InGaZnO4 (amorphous, quench rate = 270 K/ps), In atom (with a share of the trapped electrons; neighbours O at 2.11, 2.19, 2.23 and 2.33 Å; nearest metal Ga at 2.85 Å; 2.25 Å from the defect) at an O vacancy (charge 0; the missing O was bonded to 2 In, 1 Ga and 1 Zn; nearest metals Ga at 1.5 Å, Zn at 2.2 Å, In at 2.3 Å, In at 2.8 Å and Ga at 3.3 Å) by LAK on r2SCAN geometries (remark: such values missed their lab check, which had only other elements; a learned potential made the glass) => ¹¹⁵In quadrupolar coupling constant C_Q -176 MHz, EFG asymmetry parameter η 0.48